Calculated properties

According to PBEsol, the manganese gallium boride Mn2GaB6 (space group R-3m) has a lowest zone-centre optic mode frequency (negative when imaginary) of 114.5 cm-1.
According to HSE06+D3, the zirconium sulfide ZrS3 (space group P2_1/m) (-1% [100] uniaxial strain) has a calculated lowest direct bandgap of 2.063 eV, a strain-induced change in total energy of 0.763 meV atom⁻¹ and a σ (uniaxial, tension positive) of -1.082 GPa. As measured, unstrained ZrS3 (ZrSe3 type, P21/m) has a smallest direct gap of 2.57 eV (single crystal, E perpendicular to b, optical absorption).
At the r²SCAN+SOC level, BaSr2ZrAl2O9 (space group P-3m1) (+0.5% biaxial strain in the (0001) plane) shows an average volume per atom of 12.4 Å³/atom.
According to vdW-DF-C09, AlInGaBAs4 (space group Pm) (at a pressure of 1.5 GPa) has an average volume per atom of 21.6 Å³/atom.